compound  symmetry  system  measured  method  remark  result
calcium thiogallate  I4/m  -  CaGa2S4 (orthorhombic, Fddd): band gap = 4.2 eV  PBEsol+D3  -  calculated direct band gap 2.937 eV
iridium monoboride  Cmcm  (010)-plane biaxial strain: -1.5%  -  r2SCAN  -  longest B–X distance (X = first-shell neighbor) 2.282 Å; ε_⊥ (normal to the (010) plane) 1.287 %
plutonium triiodide  -  2D slab  -  PBEsol+U  -  net magnetization 1.25 μ_B/atom
CuInSnTeSe₃  P1  -  -  HSE06  -  calculated electronic band gap 1.24 eV
C8H7BrO2  P-1  +2% biaxial strain in the (001) plane, other dimensions held  -  HSE06+D3(BJ)  -  calculated electronic band gap 3.46 eV
SnPt3S3Se5  Pm  +2% biaxial strain in the (001) plane  -  r2SCAN+D3(BJ)  -  longest Pt–X distance (X = first-shell neighbor) 2.539 Å; ε_⊥ (normal to the (001) plane) -3.652 %
Zr₇C₃N₄  R3̄m  -  -  PET-MAD-S 1.6 (machine-learned potential)  without LO-TO splitting  top zone-centre optical mode 590 cm-1
AgCdSbS₄  I4̄  -  -  HSE06  -  CBM effective mass 0.30 mₑ
MgBeMn₂Te₄  R3m  -  -  r2SCAN  not the ground state  hole effective mass (harmonic mean over directions) 0.369 mₑ; G_VRH 15.02 GPa; Young's modulus (Voigt–Reuss–Hill average) 40.37 GPa; elastic modulus C11 62.91 GPa; elastic modulus C12 30.50 GPa; elastic modulus C13 30.49 GPa
Mn₄Co₅  I4/mmm  +1.2% [100] uniaxial strain  -  PBEsol  -  volume per atom 11.0 A^3/atom
La2NiSnO6  P4/mmm  -  -  MACE-MPA-0 (machine-learned potential)  -  volume per atom 13.0 A^3/atom
LaPdAl  P6̄m2  -  -  HSE06  -  mean density of states in a window of roughly ±0.2 eV centred on E_F 0.645 states/eV per atom; average electron speed at the Fermi level 5.248 10⁵ m/s
Sc₂HfO  P6₃/mmc  -  -  WC  doubtful: it includes the strain energy of another functional's geometry  E_f -1.54 eV/atom
ordered NiGe₀.₅Si₀.₅  Pmc2₁  uniaxial strain ∥ [100]: +1.6%, transverse dimensions constant  -  optB88-vdW  doubtful: the k-mesh, or the interpolation on it, may be too coarse  mean density of states in a window of roughly ±0.2 eV centred on E_F 0.294 states/eV per atom
Sn₃Bi₂Se₃Te₃  C2/m  +3% biaxial strain in (010), no Poisson relaxation  -  EV93  -  calculated electronic band gap 0.00 eV
Al₃B₅N₅P₃  P3m1  -  -  r2SCAN+rVV10  -  calculated electronic band gap 0.00 eV